| Formula | Space group | Case | Method | Remark | Result |
|---|---|---|---|---|---|
| Si₃N₄ on the polar planes of Al₀.₂₅Ga₀.₇₅N | - | Si atom (bonded to 4 N at 1.71 to 1.81 Å; 1.8 Å from the defect's centre; 4.3 Å into the amorphous Si3N4 from the interface at the N face (000-1) of Al0.25Ga0.75N) at an N dangling bond (backed by two Si) (charge +1; 3.4 Å into the amorphous Si3N4 from the interface at the N face (000-1) of Al0.25Ga0.75N) in a stack | HSE06 ΔSCF | atoms' shifts narrowly missed their lab check; one small model of the interface; the defect has rebonded away from its first site; the frozen core made Si's shifts 12% too large in test molecules | Si 2p core-level shift (CLS) referenced to the same atom in the defect-free cell 0.43 eV |
| SiO₂/4H-SiC(11-20) stack | - | Si atom (bonded to 3 C at 1.87 to 1.88 Å and 1 Si at 2.17 Å; bonded to the added Si; 1.9 Å into the 4H-SiC from the interface) at Si on C's site (charge 0; 3.7 Å into the 4H-SiC from the interface) in a stack | HSE06 ΔSCF | atoms' shifts narrowly missed their lab check; one small model of the interface; the frozen core made Si's shifts 12% too large in test molecules | Si 2p core-level shift (CLS) referenced to the same atom in the defect-free cell -0.69 eV |
| quartz-type germanium dioxide | - | Si-F pair (SiGe–FO), charge +1, atom: Si with 1 F at 1.59 Å and 3 O at 1.62 Å, part of the defect | HSE06 ΔSCF on r2SCAN geometries | such values missed their lab check; the frozen core may make Si's shifts 10 to 20% too large | Si 2p BE shift referenced to the silicon-on-germanium defect with charge 0 0.79 eV |
| SiO₂ on the polar planes of GaN | - | Si atom (bonded to 3 O at 1.62 to 1.64 Å and 1 Si at 2.39 Å; 1.7 Å from the defect's centre; 4.3 Å into the amorphous SiO2 from the interface at the N face (000-1) of GaN) at an O vacancy (charge 0; 2.7 Å into the amorphous SiO2 from the interface at the N face (000-1) of GaN) in a stack | PBEsol ΔSCF on HSE06 geometries | atoms' shifts narrowly missed their lab check; one small model of the interface; the frozen core made Si's shifts 12% too large in test molecules | Si 2p CLS vs. mean BE inside defect-free a-SiO₂ -0.69 eV; silicon 2p chemical shift excluding final-state screening, referred to the average photoemission line inside the amorphous SiO₂ film without the defect -0.03 eV; final-state contribution to the Si 2p core-level shift relative to the mean line inside defect-free amorphous SiO₂ -0.66 eV |
| 4H-silicon carbide | - | Si-S pair (SiC–SC), 4H polytype, charge 0, on the C site with 4 Si at 1.88 to 1.90 Å and the C site with 4 Si at 1.89 Å, atom: Si with 4 Si at 2.14 to 2.16 Å, part of the defect | PBEsol ΔSCF on r2SCAN geometries | such values missed their lab check; the frozen core may make Si's shifts 10 to 20% too large | Si 2p core-level binding energy shift relative to the average over Si sites in the perfect crystal -2.54 eV |
| SiO₂/Si(110) interface | - | Si atom (bonded to 1 H at 1.48 Å, 1 O at 1.77 Å and 2 Si at 2.29 to 2.30 Å; bonded to the added H; 1.0 Å into the Si from the interface) at interstitial H (charge +1; 0.1 Å into the amorphous SiO2 from the interface) in a stack | HSE06 ΔSCF | atoms' shifts narrowly missed their lab check; one small model of the interface; the frozen core made Si's shifts 12% too large in test molecules | Si 2p BE shift (zero at the mean line inside defect-free Si) 1.65 eV |
| baddeleyite (zirconia) | - | Si-Sc pair (SiZr–ScZr), charge -1, atom: Si with 4 O at 1.64 to 1.72 Å, part of the defect | r2SCAN ΔSCF | such values missed their lab check; the frozen core may make Si's shifts 10 to 20% too large | Si 2p BE shift referenced to the silicon-on-zirconium defect with charge 0 -0.33 eV; initial-state component of the Si 2p XPS chemical shift, referenced to silicon substituting for zirconium in the 0 charge state -0.34 eV; final-state screening term in ΔEB(Si 2p) relative to Si_Zr(q = 0) 0.01 eV |
| SiO2 on Si3N4 | - | Si atom (bonded to 2 O at 1.63 to 1.66 Å, 1 N at 1.72 Å and 1 Si at 2.30 Å; 1.4 Å from the defect's centre; 0.5 Å into the amorphous SiO2 from the interface) at an O vacancy (charge 0; 0.2 Å into the amorphous SiO2 from the interface) in a stack | HSE06 ΔSCF | atoms' shifts narrowly missed their lab check; one small model of the interface; the frozen core made Si's shifts 12% too large in test molecules | Si 2p core-level shift (CLS) referenced to the same atom in the defect-free cell -0.94 eV |
| amorphous SiO₂ capacitor with TiN(001) electrodes and 1.7 excess O atoms per nm² | - | Si atom (bonded to 4 O at 1.58 to 1.69 Å; bonded to the added O; 2.8 Å into the amorphous SiO2 from the electrode's outer plane) at interstitial O (1.8 Å into the amorphous SiO2 from the electrode's outer plane) in a stack | LAK ΔSCF on r2SCAN geometries | atoms' shifts narrowly missed their lab check; one small model of the interface; the frozen core made Si's shifts 12% too large in test molecules | Si 2p core-level shift (CLS) referenced to the same atom in the defect-free cell 0.16 eV |
| amorphous HfO2 on amorphous SiO2 | - | Si atom (bonded to 3 O at 1.59 to 1.61 Å and 1 F at 1.63 Å; bonded to the added F; 1.3 Å into the amorphous SiO2 from the interface) at an O vacancy with added 2 F (charge 0; 0.5 Å into the amorphous HfO2 from the interface) in a stack | PBEsol ΔSCF on HSE06 geometries | atoms' shifts narrowly missed their lab check; one small model of the interface; includes a wider rearrangement of the stack; the frozen core made Si's shifts 12% too large in test molecules | Si 2p core-level shift (CLS) referenced to the same atom in the defect-free cell 1.16 eV; Si 2p core-level shift in the initial-state approximation, with respect to the same atom in the absence of the defect 0.96 eV; ΔEB^final(Si 2p), screening term only, vs. the same atom without the defect 0.20 eV |
| wurtzite AlN | P63mc | Be on Al's site next to Si on Al's site, charge 0, atom: Si with 4 N at 1.74 to 1.80 Å, part of the defect | HSE06 ΔSCF on r2SCAN geometries | such values missed their lab check; the frozen core may make Si's shifts 10 to 20% too large | Si 2p BE shift referenced to the silicon-on-aluminum defect with charge +1 -0.68 eV |
| Si₃N₄ on the polar planes of GaN | - | Si atom (bonded to 4 N at 1.70 to 1.89 Å; 2.8 Å from the defect's centre; 2.2 Å into the amorphous Si3N4 from the interface at the Ga face (0001) of GaN) at an N dangling bond (backed by two Si) (charge 0; spin moment 1 μB; 3.3 Å into the amorphous Si3N4 from the interface at the Ga face (0001) of GaN) in a stack | HSE06 ΔSCF | atoms' shifts narrowly missed their lab check; one small model of the interface; the mean of any spin-split line; the frozen core made Si's shifts 12% too large in test molecules | Si 2p CLS vs. mean BE inside defect-free a-Si₃N₄ 0.21 eV |